- Li₅NCl₂ (R-3m), pressure: 12 GPa: rSCAN atomic volume 11.1 Å³ per atom
- barium calcium zirconium oxide BaCaZr₂O₆ (I-42m): rigid-ion Morse (force field) atomic volume 14.0 Å³ per atom
- NbTi3Si3Ge (Pm), +1.5% shear strain between [010] and [001]: DFT (PBEsol) density of electronic states g(E) within roughly 0.2 eV on either side of the Fermi level 0.595 states/eV per atom, strain energy 1.819 meV/atom, shearing stress (τ) 2.606 GPa
- calcium selenogallate (I-4): PET-OMAD-S (machine-learned potential) elastic stiffness coefficient c44 15.21 GPa, Poisson's ratio (Hill) 0.281, longitudinal acoustic velocity (polycrystalline average) 3.126 km/s, shear sound speed (polycrystalline) 1.724 km/s, Debye temperature ΘD from the average sound velocity 194.5 K
- CoNiPbS4 (Cm): MACE-MPA-0 (machine-learned potential) atomic volume 19.7 Å³ per atom
- gold indium selenide AuInSe₂ (P3m1): PET-OMAD-S (machine-learned potential) atomic volume 27.4 Å³ per atom
- NaY2FeO6 (R-3), +3% uniaxial strain along [0001], other dimensions held: mBJ maximum local spin moment 2.490 μ_B
- tungsten iridium oxide WIr₃O₈ (R-3): PET-OMAD-S (machine-learned potential) atomic volume 9.7 Å³ per atom
- TaK₂SbO₆ (Fm-3m): DFT-LDA computed lowest direct bandgap 2.539 eV
- 8H-zinc monosulfide, (0001) biaxial strain, ε = -1.6%: SCAN computed band gap 2.71 eV; vs lab value: unstrained ZnS (8H, P63mc): band gap 3.83 eV
- NaAg₂ intermetallic (Fd-3m), pressure: 2.5 GPa: DFT (PBEsol) (remark: without LO-TO splitting) maximum zone-center phonon frequency (no LO-TO splitting) 242 cm^-1
- TaTiAl₆ intermetallic (C2/m): PET-MAD-S 1.6 (machine-learned potential) (remark: without LO-TO splitting) maximum zone-center phonon frequency (no LO-TO splitting) 352 cm^-1